Simulation summary

Compound  System  Method  Remark  Result
amorphous Ga-Zn oxide (Ga:Zn = 5:1)  Ga atom (with a share of the trapped electrons; neighbours O at 1.88, 1.90 and 1.97 Å; nearest metal Ga at 2.49 Å; 1.21 Å from the defect) at an O vacancy (charge 0; the missing O was bonded to 3 Ga; nearest metals Ga at 1.2 Å, Ga at 1.7 Å, Ga at 2.6 Å, Ga at 3.1 Å and Ga at 3.1 Å)  LAK on r2SCAN geometries  such values missed their lab check; a learned potential made the glass; includes a lasting rearrangement of the glass  ⁷¹Ga QCC (C_Q) 27.1 MHz; EFG tensor asymmetry 0.77
amorphous mixed oxide of indium, gallium and zinc in the atomic proportions 1:3:2  Zn atom (bonded to 4 O; 3.00 Å from the defect) at interstitial H (charge -1; as a hydroxyl; nearest metals Ga at 2.3 Å, Zn at 2.5 Å, Zn at 3.0 Å, In at 3.2 Å and Zn at 3.4 Å)  DFT (r2SCAN)  not checked against measurements; a learned potential made the glass; metals trap two of the electrons, and in HSE06 such forms are almost never as stable as charge +1; without the cell's charged background, about 0.2 eV higher per unit of positive charge; with the core hole its sign may differ  initial-state ΔBE(Zn 1s) vs. the Zn mean in the defect-free film 0.35 eV; Zn 1s BE shift (initial state only, same atom, defective minus pristine) 0.12 eV
thermal ALD of TiSi2 on Si-terminated C49-TiSi2(021) (axes a < c < b) from TiBr4, then SiHCl3, then H2  doses: 10 Pa for 2 s then 100 Pa for 10 s then 100 Pa for 10 s, with 5 s purges  a mean-field microkinetic model on optB88-vdW//rev-vdW-DF2 (worse than guessing on published processes)  this model missed its lab check; some by-products' volatility is assumed; saturation is unsure, as dense layers rebuild the surface; no growth of TiSi2; that may be false, as this functional puts deposition too far uphill  net areal density of Si atoms added per cycle at 200 °C -0.042 atoms/nm²; net areal density of Ti atoms added per cycle at 200 °C -0.021 atoms/nm²; net areal density of Si atoms added per cycle at 300 °C -0.20 atoms/nm²; net areal density of Ti atoms added per cycle at 300 °C -0.10 atoms/nm²
nickel adatom on a single layer of GaTe in vacuum, with no substrate  -  rev-vdW-DF2  a further charge may be stable  most stable charge state for EF at midgap 0.00 e